Computed values

1. amorphous SiO2 with 4.1×10¹⁴ OH/cm², reaction O-[C3H9Si]* + ZnEt2 → O-ZnEt* + [C3H9Si]Et (ZnEt2 = diethylzinc) at a full inhibitor layer of (dimethylamino)trimethylsilane (bound by SiMe3(NMe2) + H* → SiC3H9* + C2H7N; 2.8 per nm²), 1.45 nm² cell: HSE06-D3(BJ)//r2SCAN+rVV10 (remark: not checked against measurements; one patch of a glass that a learned potential made; the slab has a lower form) ΔE‡ relative to the separated reactants 1.53 eV, activation energy from the adsorbed state 2.11 eV, E(adsorbed products) − E(separated reactants) -0.46 eV, overall reaction energy, separated reactants to separated products 0.15 eV
2. bare Ru(0001), reaction [C5HF6O2]* + RuO4 → [C5HF6O2]O2RuO2* at a full inhibitor layer of hexafluoroacetylacetone (enol) (bound by Hhfac → C5HO2F6* + ½ H2; 2.5 per nm²), 1.57 nm² cell: r2SCAN+rVV10 (remark: not checked against measurements) ΔE‡ relative to the separated reactants 0.45 eV, activation energy from the adsorbed state 0.84 eV, E(adsorbed products) − E(separated reactants) -0.59 eV
3. bare W(110) slab, reaction [C2H5S]* + Hf(NMe2)4 → NMe2* + [C2H5S]Hf(NMe2)3 (Hf(NMe2)4 = tetrakis(dimethylamido)hafnium) at a full inhibitor layer of diethyl sulfide (bound by Et2S → C2H5S* + C2H5*; 2.7 per nm²), 1.48 nm² cell: optB88-vdW//r2SCAN+rVV10 (remark: not checked against measurements; from a constrained structure, not a true saddle; the constraint may raise the top) ΔE‡ relative to the separated reactants 1.23 eV, activation energy from the adsorbed state 2.16 eV
4. amorphous Si3N4 film surface with NH2 and NH site densities of 4.3 and 4.3 nm⁻², respectively, reaction N-H* + HfCl4 → N-HfCl3* + HCl at a full inhibitor layer of butylamine (bound by BuNH2 → C4H11N*; 1.7 per nm²), less one molecule per cell,, 1.16 nm² cell: r2SCAN+rVV10 (remark: not checked against measurements; from a constrained structure, not a true saddle; its edge-sharing tetrahedra may be unusually reactive; one patch of a glass that a learned potential made; the products lie above the transition state; the slab has a lower form) ΔE‡ relative to the separated reactants -1.69 eV, ΔETS, inhibited minus uninhibited surface, each at its best site -0.40 eV
5. bare a-Al2O3, reaction MoCl5 → MoCl4* + Cl* at a full inhibitor layer of (dimethylamino)trimethylsilane (bound by SiMe3(NMe2) → SiC4H12N* + CH3*; 0.9 per nm²), 1.11 nm² cell: rev-vdW-DF2//r2SCAN+rVV10 (remark: not checked against measurements; an unconfirmed saddle; one patch of a glass that a learned potential made) ΔE‡ relative to the separated reactants -0.73 eV, activation energy from the adsorbed state 0.55 eV